DFT results

## sillenite bismuth silicon oxide (110) deposited on rhombohedral boron(11-20)
r2SCAN+rVV10 with HSE06 band edges results
valence offset (film less substrate): -2.82 eV
conduction offset (film less substrate): -1.50 eV